Computed values

Calculations on Zr4NO (I41md) (-2% uniaxial strain along [001]) with SCAN+rVV10 yield a computed Eg of 0.0 eV.
Calculations on cubic Ir2HgGa (Fm-3m, #225) with PBEsol yield a volume per atom of 15 Å3/atom.
With PBEsol, we obtain for tetragonal ZrPt5Ag2 (I4/mmm, #139) an elastic stiffness c33 of 262.8 GPa, an elastic stiffness c44 of 91.46 GPa, a VRH Poisson's ratio of 0.337, an isotropic aggregate VP of 4.308 km/s, a transverse elastic wave velocity in the polycrystal of 2.137 km/s and a ΘD (elastic) of 284.0 K.
Calculations on B1 NaH with PBEsol yield a VRH Poisson's ratio of 0.170, an isotropic aggregate VP of 5.940 km/s, a transverse elastic wave velocity in the polycrystal of 3.746 km/s and a ΘD (elastic) of 512.1 K.
Calculations on cubic NiAuCuIn (F-43m, #216) with r2SCAN yield a volume per atom of 15 Å3/atom.
Calculations on monoclinic Ti3Pt2NiSi3 (Cm, #8) with SevenNet-l3i5 (machine-learned potential) yield a volume per atom of 16 Å3/atom.
Calculations on cubic MgLa3Ru (Pm-3m, #221) (biaxially strained by -0.5% in the (001) plane) with PET-MAD-S 1.6 (machine-learned potential) yield a volume per atom of 34 Å3/atom.
Calculations on C6H12N2S4 (P-1) with rVV10 yield a G_VRH of 8.07 GPa, a Young's modulus (Voigt–Reuss–Hill average) of 21.26 GPa, a median energy of optical transitions of 2.447 eV and a VRH Poisson's ratio of 0.318.